First-principles data

formula	system	theory	remark	Arrhenius activation energy of molecular desorption (250 °C) [eV]	log10 of the rate constant of molecular desorption in s⁻¹ (150 °C)	log10 of the rate constant of molecular desorption in s⁻¹ (250 °C)	log10 of the rate constant of molecular desorption in s⁻¹ (350 °C)	log10 of the rate constant of molecular desorption in s⁻¹ (450 °C)
amorphous WO3 with 4.1 OH per nm² (a model of tungsten's native oxide)	acetic acid adsorbed, 1.46 nm² cell	transition-state theory on ωB97M-V//r²SCAN+rVV10	not checked against measurements; one patch of a glass that a learned potential made	0.98	6.0	8.2	9.7	10.8